DFT results

1. trigonal Cr$_2$CdK$_3$Cl$_9$ (P$\bar{3}$m1): r²SCAN mean Cr spin magnetic moment including the spin polarization it induces 3.99 μB